PBEsol run on InCu2ScO4 (P-3m1) (remark: doubtful: two programs disagree under PBEsol) finished: lattice thermal conductivity across the c axis at 300 K = 15.96 W/(m K), mean lattice thermal conductivity at 300 K with a single isotope of each element = 17.39 W/(m K)
WC run on TiTaNbIr (F-43m) finished: volume = 15.9 Å³/atom
mBJ run on AlGa4N5 (I-4) finished: electron effective mass = 0.26 m_e
PBEsol run on Ti4PdPt3Ge4 (P-43m) finished: bulk modulus = 162 GPa